With MACE-MPA-0 (machine-learned potential), we obtain for Au2Nb3Zr3 [R32, rhombohedral] a polycrystalline transverse sound velocity of 2.200 km s⁻¹ and a Debye temperature (elastic) of 274.8 K.

With r2SCAN, we obtain for the (100) surface of As4Cd2SiSn [I-4, tetragonal] (12.0-Å-thick slab) an EA of 4.0 eV.

Calculations on Mg substituting for Zn in CuZn2P2O8 [P-1] (1 in 4) with LDA+U yield a net magnetic moment of the simulation cell (spin only) of 2 μB and a maximum local spin moment of 0.678 μB.

With r²SCAN+SOC, we obtain for Ni3PdSc4 [R-3m, rhombohedral] a density of states within about 0.4 eV of the Fermi energy of 0.653 states/eV per atom.

With r2SCAN, we obtain for substitutional Ti on the Zr site (site 1 of 2) in HfMoN3Zr [P-6m2, hexagonal] (site fraction 1/8) a density of states within about 0.4 eV of the Fermi energy of 0.517 states/eV per atom.

Calculations on the (100) surface of CdS2Se3Zn4 [Imm2, orthorhombic] (3.9-Å-thick slab) with HSE06 yield a surface energy σ of 0.3 J/m^2.

Calculations on Al4AsPSb2 [Amm2, orthorhombic] with OFR2 yield an orientationally averaged effective hole mass (harmonic average) of 0.237 m_0.

With MACE-MPA-0+D3(BJ) (machine-learned potential), we obtain for the (110) surface of O3SrTc [C2/m, monoclinic] (10.4-Å-thick slab) a surface energy σ of 1.0 J/m^2.

Calculations on a 2D sheet of MoSe2Te2V [Pm, monoclinic] (1-layer-thick film) with rVV10 yield a total magnetic moment per atom of 0.1 μB/atom.

With PBEsol, we obtain for substitutional Sn on the In site in Ca8In2Pt [P-1, triclinic] (site fraction 1/6) a density of states within about 0.4 eV of the Fermi energy of 0.706 states/eV per atom.

With r²SCAN+rVV10, we obtain for substitutional Pd on the Ni site in Co2Ge2Ni [P-6m2, hexagonal] (site fraction 1/6) (remark: not the ground state; doubtful: it includes the strain energy of another functional's geometry) a substitution energy of 0.8 eV.

With optPBE-vdW, we obtain for the (001) surface of Hf2CoNi6 [C2/m] (11.9 Å film) a total magnetic moment per atom of 0.1 μB/atom.

With LDA, we obtain for Ba2GeSnZn2 [P-6m2, hexagonal] a density of states within about 0.4 eV of the Fermi energy of 0.366 states/eV per atom.

Calculations on AgGaLaSc [F-43m, cubic] with LDA (remark: doubtful: it includes the strain energy of another functional's geometry) yield a formation enthalpy of -0.3 eV atom⁻¹.

With r²SCAN+D3(BJ)+SOC, we obtain for a neutral missing S atom in AlGaSSe [P3m1, trigonal] (pure-element reservoirs, 36-atom supercell) (remark: doubtful: it includes the strain energy of another functional's geometry) an E_form of 4.4 eV.

Calculations on the neutral Sc self-interstitial in BiSbSc2Te6 [Cm, monoclinic] (30-atom simulation cell) with SCAN+rVV10 (remark: doubtful: the moment doesn't fit the electron count, so bands are partly filled on this k-mesh) yield a net magnetic moment of the simulation cell (spin only) of 2.555 μB and a maximum local spin moment of 0.291 μB.

With PBEsol, we obtain for Cr3Hf2Ir [P63/mmc, hexagonal] a density of states within about 0.4 eV of the Fermi energy of 0.932 states/eV per atom, a Hill shear modulus of 83.44 GPa, a Hill Young's modulus E_H of 223.1 GPa, an elastic tensor component C11 of 323.7 GPa, an elastic tensor component C12 of 186.6 GPa and an elastic tensor component C13 of 166.1 GPa.

With HSE06+D3(BJ), we obtain for a neutral missing Se atom (next to 1 In) in InSe3Y [P3m1, trigonal] (pure-element reservoirs, 35-atom supercell) (remark: doubtful: it includes the strain energy of another functional's geometry) an E_form of 2.4 eV.

With r²SCAN+SOC, we obtain for Ca substituting for Mg in Mg2AuAg [P4/mmm] (1 in 16) a substitution energy of 0.1 eV.

With HSE06, we obtain for the (100) surface of CaMnNiP2 [I-4m2, tetragonal] (5.7-Å-thick slab) a density of states within about 0.2 eV of the Fermi energy of 0.238 states/eV per atom, a spin polarization P close to the Fermi level of -13.98 % and a maximum local spin moment of 3.672 μB.

Calculations on a neutral Al antisite on the As site (site 2 of 4) in Al3As4Ga2P [Imm2, orthorhombic] (30-atom simulation cell) with LDA yield a maximum local spin moment of 0.022 μB.

Calculations on the (100) surface of Au4CrPd4 [I4/mmm, tetragonal] (8.4-Å-thick slab) with r2SCAN (remark: not the ground state) yield an E_vac − E_F of 4.8 eV.

With PBEsol, we obtain for Fe2Ru2V3 [R-3m, rhombohedral] a min. optical phonon freq. at Γ (imag. as negative) of 138.5 cm⁻¹.

With mBEEF, we obtain for the (10-11) surface of BaBi2O6 [P-31m, trigonal] (14.8-Å-thick slab) (remark: doubtful: it includes the strain energy of another functional's geometry) a surface energy σ of 0.6 J/m^2.